- amorphous multicomponent oxide with In, Ga and Zn cations in a mole ratio of 1:3:6, In atom (bonded to 6 O; 3.80 Å from the defect) at an O vacancy (charge 0; the missing O was bonded to 2 Ga and 1 Zn; nearest metals Ga at 1.3 Å, Ga at 1.3 Å, Zn at 3.0 Å, Zn at 3.0 Å and Zn at 3.5 Å): HSE06 on r²SCAN geometries (remark: such values missed their lab check, which had only other elements; a learned potential made the glass; includes a lasting rearrangement of the glass) ¹¹⁵In NQCC (C_Q) -245 MHz
- gas-phase reaction Ir(iPr-amd)(CO)2 + NH3 → Ir(NH2)(CO)2 + HiPr-amd, iPr-amd: N,N'-diisopropylacetamidinato: PBE0-D3(BJ) (remark: not checked against measurements) enthalpy change of the reaction at 298 K 128.3 kJ/mol, reaction entropy change at 298 K, 1 bar 35 J/(mol K)
- bare Cu(111), benzenethiol adsorbed, 0.88 nm² cell: r²SCAN+rVV10 non-dissociative adsorption energy (negative if bound) -1.17 eV
- an O vacancy near the interface of SiO2 on Si0.5Ge0.5(001) strained to Si, 0.7 Å into the amorphous SiO2 from interface 2, at a site bonded to 2 Si: DFT-r2SCAN (remark: one site in one model; one charge is only metastable; includes a wider rearrangement of the stack; the carrier is trapped on other atoms nearby; the same calculation in HSE06 missed its lab check) Et − Ev (0/-1), Si0.5Ge0.5 1.84 eV
- amorphous MoO3 with an OH density of 4.1 nm⁻², as a model of native Mo oxide, reaction O-H* + Hf(NMe2)4 → O-Hf(NMe2)3* + HNMe2 (Hf(NMe2)4 = tetrakis(dimethylamido)hafnium) at a full inhibitor layer of (dimethylamino)trimethylsilane (bound by SiMe3(NMe2) + H* → SiC3H9* + C2H7N; 2.7 per nm²), 1.46 nm² surface unit cell: r²SCAN+rVV10 (remark: not checked against measurements; a surface atom is drawn up, over an unknown barrier; may be too low, as electrons probably enter the slab's coarsely sampled conduction band; one patch of a glass that a learned potential made) reaction energy to the adsorbed products, relative to the separated reactants -1.73 eV, reaction energy to the fully separated products, referenced to the separated reactants -0.88 eV
- gaseous BMe2(NEtMe), name: (ethylmethylamino)dimethylborane: binary-encounter-Bethe (BEB) theory on Hartree-Fock orbitals with an ωB97M-V threshold (remark: not checked against measurements) ionization rate constant Kiz for Maxwellian electrons at Te = 2 eV 3.5e-16 m³/s, ionization rate constant Kiz for Maxwellian electrons at Te = 3 eV 2.9e-15 m³/s, ionization rate constant Kiz for Maxwellian electrons at Te = 5 eV 2e-14 m³/s, ionization rate constant Kiz for Maxwellian electrons at Te = 10 eV 1.1e-13 m³/s
- the aqueous conversion of [Co(OH)2(H2O)4]⁺ (octahedral, singlet) to [Co(OH)2(H2O)4]⁺ (octahedral, quintet): LC-ωPBE-D3(BJ)/SMD//B3LYP-D4 with no outer waters (remark: not checked against measurements) ΔG⦵ at 25 °C 5.7 kJ/mol
- AlN(10-10), with one NH2 on each top Al and one H on each top N, surface N atom (bonded to 3 Al, and to Al of the adsorbate; 1.6 Å below the adsorbate-free surface's top heavy atom) beside the adsorbed product of the step N-H* + N-AlEt2* → (N)2AlEt* + C2H6 (earlier: AlEt3 monomer binds at N-H and loses Et as C2H6), coverage 1.08 per nm²: r²SCAN+rVV10 (remark: the product may have lower forms) N-Al bond length (min) 1.88 Å, max. N-Al bond distance 1.93 Å, N–Al bond length to the adsorbate 2.03 Å
- perovskite SrTiO3 with 1 Zr for Ti in 4 formula units, (111) film at 0% biaxial strain, space group P1, pseudocubic axes a ≤ b ≤ c, single domain at 0 K and fixed strain: DFT-PBEsol (remark: the same calculation in r2SCAN+rVV10 missed its lab check; for one orientation of the dopants; seems to include a switch that may be irreversible; the cell is polar, so this may be a frozen ferroelectric's response; r2SCAN+rVV10 missed a lab check of how strain shifts anatase's soft mode; omits the quantum motion that keeps real SrTiO3 non-polar) P_ind normal to the film (E = 1 MV/cm, softer sense) 25.78 μC cm⁻², energy density ∫E dP on charging to 1 MV/cm in the softer of the two out-of-plane directions 7.76 J/cm³
- As-site-doped GaAs (F-43m) with 6.9×10²⁰ O atoms per cm³ (3.12% of that sublattice), neutral dopants on a regular lattice, r2SCAN cell of the dopant-free crystal, SOC off: HSE06 on r²SCAN geometries (remark: not checked against measurements) calculated undoped band-gap energy Eg0 1.304 eV
- Pt in place of one Rh atom in the top plane of the stepped Rh(211) surface: r²SCAN+rVV10 on rescaled rev-vdW-DF2 geometries (remark: the same calculation in rev-vdW-DF2 missed its lab check on pure metals; the slab may have a lower magnetic state) E_sub (Pt replacing Rh, solid Pt and Rh as references) -0.50 eV, E_segr from a like site at 4.5 Å depth to this site (negative if exothermic) -0.42 eV
- β-ZrF4(100) with one ZrF4 adunit, reaction Zr* + NH3(g) → Zr(NH3)* at the added Zr atom (originally bonded to 6 F), surface unit cell of 1.54 nm²: HSE06-D3(BJ)//r²SCAN+rVV10 (remark: not checked against measurements) reaction energy of the ligand's uptake -1.53 eV
- gaseous MoCl2(NMe2), name: dichloro(dimethylamido)molybdenum: CCSD(T)//ωB97X-D3(BJ) (remark: not checked against measurements) ionisation energy (vertical) 8.07 eV, AIE 7.65 eV, vertical EA 0.88 eV, EA (adiabatic) 1.30 eV
- monoclinic hafnium dioxide (No. 14), H–O complex (H_i–O_i), charge 0, spin 1/2, about C1 symmetry, nucleus: Hf with 8 O at 2.09 to 2.38 Å, 2.19 Å from the atom with the most spin: r²SCAN on HSE06 geometries (remark: this charge is never the stable one) net spin within the atom's Voronoi cell -0.008 electrons
- the aqueous oxidation of the Si-Si bond of SiH(SiH3)(OH)-SiH3 (a cluster model of silicon) by HO2⁻, 3 further explicit waters, etchant at 1 mol/L, multistep oxidation: DLPNO-CCSD(T)/CBS//B3LYP-D4 plus ωB97M-V/SMD solvation (remark: this method missed its lab check) Gibbs free energy of the reactant complex relative to the separated reactants at 25 °C -15.1 kJ/mol, first transition-state free energy referenced to the reactants at infinite separation (silicon–oxygen bond formation, 25 °C) 19.0 kJ/mol, Gibbs free energy change for forming the intermediate adduct from the separated reactants at 25 °C 5.1 kJ/mol, free energy of the second transition state (Si–O bond forming, Si–Si and O–O bonds breaking, hydrogen transfer) with respect to the isolated reactants at 25 °C 11.1 kJ/mol, ΔG of the product complex vs. separated reactants (25 °C) -553.2 kJ/mol
- reaction 2 Ni(CH2CHCH2)Cp(g) + SiCl4(g) + 4 H2(g) → Ni2Si(s) + 2 CpH(g) + 2 CH3CHCH2(g) + 4 HCl(g): r²SCAN+rVV10//rev-vdW-DF2 (remark: this method missed its lab check, putting depositions too far uphill) reaction energy (electronic) -0.42 eV, reaction free energy at 200 °C with each gas at 1 bar -1.30 eV, reaction free energy at 300 °C with each gas at 1 bar -1.56 eV, reaction free energy at 400 °C with each gas at 1 bar -1.79 eV
- quartz (silicon dioxide) (No. 154), As–H complex (As_Si–H_i), net spin moment: 0 μB for charge +2, 1 μB for charge +1: r²SCAN + one-dimensional multiphonon theory with HSE06 coupling (remark: it has rearranged away from the named sites; one charge is never the lowest (negative U); the pair isn't bound at some charges; one vibration describes it poorly; other routes probably dominate; depends on where the coupling is taken; such values missed their lab check badly, and real capture can be far faster) direct multiphonon electron capture cross-section at room temperature, charge state +2 1.6e-18 cm²
- C2H4(ads) → 2 CH2(ads) on RuAl(100) with Al termination: rev-vdW-DF2 (remark: not checked against measurements) reaction energy relative to isolated adsorbed species, without coadsorbate interactions 0.74 eV
- clean (100) surface of TiN, reaction Ru(EtCp)(dmpd) → Ru(EtCp)* + dmpd* (Ru(EtCp)(dmpd) = (2,4-dimethylpentadienyl)(ethylcyclopentadienyl)ruthenium) at a full inhibitor layer of trimethoxy(propyl)silane (bound by Si(nPr)(OMe)3 → SiC5H13O2* + CH3O*; 1.7 per nm²), at a gas pressure of 10 Pa, in a 1.78 nm² simulation cell: transition-state theory on r²SCAN+rVV10 (remark: not checked against measurements; a structure isn't fully relaxed; from a constrained structure, not a true saddle; its electronic state is in doubt; the final products' energy is unknown; with estimated vibrations) log10 of net reaction events per site per second at 150 °C, disregarding competing reactions -55.7, log10 of net reaction events per site per second at 250 °C, disregarding competing reactions -45.4, log10 of net reaction events per site per second at 350 °C, disregarding competing reactions -38.3
- Si(111) covered with adsorbed hydrogen, reaction SiCl4(g) + H* → SiCl3* + HCl(g) (exchange with a surface group; the two bonds swap partners) at a surface Si atom, 1.15 nm² surface cell: HSE06-D3(BJ)//r²SCAN+rVV10 (remark: its k-points omit Γ, so the gap may be too wide) calculated energy gap of the unreacted thin slab including surface states 1.68 eV, highest occupied level of the slab relative to the vacuum level before the reaction -5.24 eV, E_LUMO − E_vac of the slab before reaction -3.56 eV, calculated thin-slab band gap with surface states for the activated complex 1.66 eV, calculated final-state band gap Eg of the thin slab (with surface states, without any gas-phase product) 1.68 eV, top of the slab's occupied states referenced to vacuum after the step once any gaseous product has left -5.58 eV
- wurtzite-phase Al0.67Sc0.33N(0001) layer between two platinum (111) contacts held at the same potential, 8 cation planes thick, ordered alloy with zigzag chains of the rarer cation, fcc Pt strained to fit the film, single domain, with 1 N added for each outermost cation at its top interface, polarized toward the top interface: RPBE on r²SCAN+rVV10 geometries (remark: the same calculation in HSE06 missed its lab check) EC − EF at the interface that the polarisation points away from 1.55 eV, electron barrier height for polarization directed toward the interface 1.52 eV, Φp (P pointing away from the interface) 1.34 eV, EF − EV at the interface that the polarisation points towards 1.37 eV
- a-Si3N4 surface bearing 4.3 NH2 groups and 4.3 NH groups per nm², (tert-butyl)phosphine adsorbed, 1.16 nm² surface unit cell: r²SCAN+rVV10 (remark: one patch of a glass that a learned potential made; the slab has a lower form) nearest-neighbour distance from the molecule's P to surface H 2.58 Å, net Bader charge of the adsorbed molecule 0.01 e
- clean ruthenium (0001) surface, reaction Ru(C6H6)(chd) → C12H13Ru* + H* (by C-H scission; Ru(C6H6)(chd) = (benzene)(1,3-cyclohexadiene)ruthenium) at a full inhibitor layer of aniline (bound by aniline → C6H6N* + ½ H2; 1.9 per nm²), less one molecule per cell,, 1.57 nm² surface unit cell: r²SCAN+rVV10 (remark: not checked against measurements) reaction energy to the adsorbed products, relative to the separated reactants -2.76 eV
- a-InGaO (In:Ga = 1:5), O atom (bonded to 1 In and 3 Ga; 2.52 Å from the defect) at an O vacancy (charge +2; the missing O was bonded to 2 In and 2 Ga; nearest metals Ga at 2.0 Å, In at 2.4 Å, In at 3.0 Å, Ga at 3.1 Å and In at 3.3 Å): LAK on r²SCAN geometries (remark: such values missed their lab check; a learned potential made the glass; includes a lasting rearrangement of the glass) ¹⁷O quadrupole coupling C_Q (eQV_zz/h) 4.27 MHz